crystal, method, shortest interatomic distance across the interface [angstrom], potential step due to the interface dipole [eV]
Ca (110)/AlP (110) interface, r2SCAN+rVV10, 2.80, -1.50